r2SCAN on HSE06 geometries run on InP, Si(In)-O(P), charge +1, spin 1/2, about Cs symmetry (remark: this charge is never the stable one) finished: total spin population on the In atoms = 0.55 electrons, total spin population on the O atoms = 0.08 electrons, total spin population on the P atoms = 0.36 electrons, total spin population on the Si atoms = 0.01 electrons